Relaxed structures from a DFT study of the reaction Al(CH3)2Cl* → Al(CH3)Cl* + CH3* on Al/Sc-terminated Al3Sc(111) precovered with 2.5 (MeCp) per nm²

They can include metastable forms and reference structures, such as a clean host or a free molecule. Learned potentials proposed many of the starting structures, and made any amorphous part.

A slab (Al84C30H35Sc28), relaxed in rev-vdW-DF2 with the first 56 atoms held:
177
Lattice="15.3199 0 0 -7.66 13.2674 0 0 0 25" pbc="T T F"
Sc 0 0 6
Al 7.66 0 6
Al 2.736 0.948 6
Al 10.396 0.948 6
Sc 5.471 1.895 6
Al 13.131 1.895 6
Al 0.547 2.843 6
Al 8.207 2.843 6
Al 3.283 3.791 6
Sc 10.943 3.791 6
Al -1.641 4.738 6
Al 6.019 4.738 6
Sc 1.094 5.686 6
Al 8.754 5.686 6
Al -3.83 6.634 6
Al 3.83 6.634 6
Al -1.094 7.581 6
Sc 6.566 7.581 6
Al 1.641 8.529 6
Al 9.301 8.529 6
Sc -3.283 9.477 6
Al 4.377 9.477 6
Al -0.547 10.424 6
Al 7.113 10.424 6
Al -5.471 11.372 6
Sc 2.189 11.372 6
Al -2.736 12.32 6
Al 4.924 12.32 6
Al 6.019 0.316 8.364
Al 13.678 0.316 8.364
Al 1.094 1.264 8.364
Sc 8.754 1.264 8.364
Al 3.83 2.211 8.364
Al 11.49 2.211 8.364
Sc -1.094 3.159 8.364
Al 6.566 3.159 8.364
Al 1.641 4.107 8.364
Al 9.301 4.107 8.364
Sc 4.377 5.054 8.364
Al 12.037 5.054 8.364
Al -0.547 6.002 8.364
Al 7.113 6.002 8.364
Al 2.189 6.95 8.364
Sc 9.848 6.95 8.364
Al -2.736 7.897 8.364
Al 4.924 7.897 8.364
Sc 0 8.845 8.364
Al 7.66 8.845 8.364
Al -4.924 9.793 8.364
Al 2.736 9.793 8.364
Al -2.189 10.74 8.364
Sc 5.471 10.74 8.364
Al 0.547 11.688 8.364
Al 8.207 11.688 8.364
Sc -4.377 12.636 8.364
Al 3.283 12.636 8.364
Sc 12.018 0.625 10.724
Al -0.583 1.599 10.727
Sc 2.164 2.535 10.702
Sc 7.674 4.433 10.689
Sc -2.194 6.319 10.704
Sc 3.307 8.205 10.737
Sc 8.779 10.142 10.719
Sc -1.076 11.992 10.692
Al -5.965 12.98 10.744
Al 4.392 0.681 10.799
Al 4.94 3.446 10.78
Al 12.55 3.46 10.794
Al 0.01 4.444 10.806
Al 2.724 5.349 10.816
Al 10.404 5.352 10.805
Al 0.563 7.257 10.846
Al 8.185 7.292 10.781
Al -4.365 8.251 10.793
Al -1.642 9.165 10.82
Al 6.035 9.158 10.825
Al 1.08 10.065 10.765
Al -3.798 11.091 10.844
Al 3.862 11.058 10.754
Al 6.537 11.98 10.757
Al 1.608 13.007 10.775
Al 7.083 1.578 10.853
Al 9.829 2.531 10.853
Al 5.489 6.302 10.854
Sc -0.004 0.016 13.022
Al 0.469 2.76 13.048
Al -1.65 4.664 13.01
Al 8.762 5.768 13.009
Al -3.874 6.709 13.034
Sc 2.186 11.388 13.048
Al 3.434 3.699 13.104
Al 6 4.579 13.115
Al 3.801 6.506 13.067
Al -1.061 7.626 13.127
Al 9.29 8.487 13.064
Al 4.366 9.607 13.14
Al -0.467 10.409 13.102
Al 7.104 10.511 13.143
Al -5.472 11.525 13.104
Al -2.696 12.55 13.087
Al 10.319 0.919 13.159
Al 13.171 1.887 13.167
Al 8.097 2.769 13.182
Al 1.644 8.551 13.215
Al 7.632 0.017 13.275
Al 2.766 0.976 13.266
Al 4.918 12.338 13.294
Sc -3.294 9.553 13.543
Sc 10.912 3.821 13.588
Sc 1.07 5.597 13.636
Sc 6.52 7.617 13.575
Sc 5.462 1.9 14.466
H 1.416 2.945 15.481
H -1.014 4.027 15.592
C 1.205 4.01 15.573
C -0.089 4.587 15.649
H 4.397 6.315 15.603
C 5.302 6.91 15.633
C -4.262 10.63 15.597
H -5.03 11.403 15.622
C 11.868 4.745 15.73
C 10.515 5.165 15.689
H -2.59 5.404 15.744
H 10.171 6.194 15.659
C 5.362 8.329 15.743
C -2.856 10.858 15.661
H -2.367 11.827 15.671
C 9.696 4.011 15.807
H 6.916 5.362 15.786
C 6.626 6.409 15.75
H -0.264 8.649 15.801
H 9.884 8.749 15.835
H 4.507 9.001 15.816
C -4.471 9.234 15.75
H 9.185 1.182 15.925
C 11.878 3.33 15.898
H 8.612 4.01 15.872
C 2.147 5.031 15.881
C 7.488 7.518 15.944
C -3.204 8.611 15.904
C -2.2 9.621 15.891
C 10.538 2.872 15.97
H 3.21 4.866 16.024
C 0.062 5.958 15.972
H 2.09 8.327 16.03
C 6.716 8.71 15.961
H 12.751 2.699 16.056
C 1.449 6.237 16.148
H -3.042 7.56 16.131
H 8.174 10.318 16.078
H -0.198 10.379 16.14
H 6.481 10.853 16.092
H 10.89 0.754 16.198
H -0.748 6.653 16.179
H 8.545 7.443 16.179
H -0.13 12.703 16.243
C -0.778 9.464 16.326
C 10.116 1.507 16.412
C 7.165 10.061 16.429
C 4.172 2.252 16.549
H 3.125 2.528 16.504
C 5.276 3.138 16.595
H 5.233 4.223 16.591
H 4.058 0.031 16.698
C 4.67 0.928 16.651
C 6.453 2.353 16.727
C 2.032 7.486 16.743
C 6.085 0.983 16.789
H 7.462 2.73 16.865
H 3.045 7.301 17.122
C -0.656 13.111 17.124
H -0.74 9.251 17.409
H 9.942 1.506 17.503
H 7.184 10.081 17.533
H 1.417 7.823 17.591
H -1.213 12.287 17.591
H 7.773 0.171 17.837
